First-principles data

When a Si dangling bond (backed by two Si and one O) near the interface of ZrO2/SiO2 on Si(001) (0.6 Å into the Si from interface 1, the upper (001) face of Si against SiO2) is calculated with DFT (r2SCAN) (remark: one site in one model; shallow levels aren't counted), the stable charge with the Fermi level at the VBM of Si is 1 e and the stable charge with the Fermi level at the CBM of Si is 0.00 e.
We ran DFT (r2SCAN) on a Si dangling bond (backed by three Si, a model of the Pb1 centre) near the interface of N-containing SiO$_2$ on Si(001) (distance from interface 2 into the Si: 0.6 Å) (remark: one site in one model; shallow levels aren't counted) and found that its stable charge with the Fermi level at the VBM of Si is 0.00 e and its stable charge with the Fermi level at the CBM of Si is -1 e.
When an N vacancy with added 2 F near the interface of Si3N4 on Si(001) (distance from interface 1 into the Si: 0.1 Å) is calculated with DFT (r2SCAN) (remark: one site in one model; shallow levels aren't counted), the stable charge with the Fermi level at the VBM of Si is 1 e and the stable charge with the Fermi level at the CBM of Si is 0.00 e.
We ran DFT (r2SCAN) on an O vacancy near the interface of HfO2/SiO2 on Si(001) (2.7 Å into the amorphous HfO2 from interface 2, the first interface of SiO2 with HfO2, at a site bonded to 3 Hf) (remark: one site in one model; shallow levels aren't counted; a lower structure may be missing) and found that its stable charge with the Fermi level at the VBM of Si is 2 e and its stable charge with the Fermi level at the CBM of Si is 0.00 e.